DFT results

Compound  System  Functional  Theoretical band gap [eV]
indium monosulfide (InS)  2D form  HSE06@PBE  2.48